Simulation summary

Al4PAsSb2 (P3m1), (11-20) surface, 6.2 Å film by EV93 → ionization energy 4.9 eV
CdZn2STe2(11-20) slab (P3m1), 8.5-Å-thick slab by DFT-r2SCAN → ionization energy 5.7 eV
Mg2ZnN2(1 0 0) slab (C2/m), 4.6-Å-thick slab by r2SCAN+D3(BJ)-ATM → ionization energy 4.1 eV
InGaAl3P5(0 1 0) slab (Imm2), 7.8-Å-thick slab by r2SCAN+D4 → ionization energy 5.7 eV
VMoTaO6(1 0 0) slab (P-42_1m), 7.1-Å-thick slab by DFT-r2SCAN → ionization energy 5.3 eV
2H-VSe2, freestanding sheet, layer count 1 by r2SCAN+D3(BJ)-ATM → ionization energy 5.9 eV
InMnF3 (Ama2), (100) surface, 6.1 Å film by HSEsol (remark: not the ground state) → ionization energy 6.1 eV
TlCu3Se2(1 1 0) slab (C2/m), 11.1-Å-thick slab by HISS+SOC → ionization energy 5.0 eV
K2ZrF6 (C2/c), (010) surface, 11.4 Å film by DFT-PBEsol → ionization energy 7.1 eV
K2Pt(1 1 1) slab (Fm-3m), 8.6-Å-thick slab by DFT-HSE06 → ionization energy 3.4 eV
Cd2HgTe3(0 1 0) slab (Cc), 13.8-Å-thick slab by optB88-vdW → ionization energy 5.2 eV
Li3Ba2TaN4(0 0 1) slab (C2/c), 4.8-Å-thick slab by DFT-r2SCAN → ionization energy 2.4 eV
Cd2ZnS2Te (Cm), (010) surface, 8.3 Å film by DFT (LDA) → ionization energy 5.9 eV
BeZn4S3Te2(11-20) slab (R3m), 3.9-Å-thick slab by EV93 → ionization energy 5.5 eV
In3SeF7 (P3m1), freestanding sheet, 2 monolayers by HISS (remark: doubtful) → ionization energy 8.5 eV
Sr3GeO(0 0 1) slab (Pnma), 14.1-Å-thick slab by DFT-HSE06 → ionization energy 1.8 eV
GeAs2 (Pbam), sheet, 1 layer by r2SCAN+D3(BJ) → ionization energy 5.4 eV
LaCoN3(0 1 0) slab (C2/m), 4.0-Å-thick slab by DFT-r2SCAN → ionization energy 3.1 eV
InAlCl6, Se on the Cl site (Se(Cl)) in a sheet, site fraction 1/24 by DFT-HSE06 (remark: doubtful) → ionization energy 8.0 eV
RbBaBr3(1 0 0) slab (Pmmn), 4.9-Å-thick slab by r2SCAN+rVV10 → ionization energy 6.4 eV
CdHg2S2Se (Cmc21), (010) surface, 10.9 Å film by SG4 → ionization energy 5.4 eV
paramontroseite VO2(1 0 0) slab, 9.3-Å-thick slab by DFT-HSE06 → ionization energy 7.0 eV
AgSbS2 (P2/c), (001) surface, 16.2 Å film by HSEsol → ionization energy 5.4 eV
AlB3N2P2 (Cm), freestanding sheet, 2 monolayers by r2SCAN+D3(BJ) (remark: doubtful) → ionization energy 5.5 eV
CoAs2O6(11-20) slab (P-31m), 4.8-Å-thick slab by DFT-PBEsol (remark: not the ground state) → ionization energy 6.2 eV
In3NSb2(1 0 0) slab (I-4m2), 6.3-Å-thick slab by DFT-r2SCAN → ionization energy 4.5 eV
Cu2O(1 0 1) slab (P4_32_12), 7.0-Å-thick slab by DFT-HSE06 (remark: doubtful: the cells may differ in a second way, such as a distortion that only some of them made, so their differences needn't come from the stated change) → ionization energy 5.7 eV; vs experiment: Cu2O (Pn-3m): ionisation energy = 5.15 eV (photoemission threshold)
CaPb2Te3, (010) film, about 10 Å thick, with Ba for the outermost Ca by DFT-PBEsol → ionization energy 4.1 eV
K2CdCl4(1 0 0) slab (C2/m), 11.5-Å-thick slab by DFT (LDA) → ionization energy 6.4 eV
Ge2Si3(1 1 0) slab (C2/c), H-passivated thin film, t = 9.3 Å by DFT-HSE06 → ionization energy 5.1 eV
CaMgP2Se6, neutral Se vacancy (V(Se)) in a sheet, simulation box of 30 atoms by DFT-HSE06 (remark: doubtful) → ionization energy 6.8 eV
CdZn3S4(0 1 0) slab (Cm), 3.9-Å-thick slab by GAM → ionization energy 6.4 eV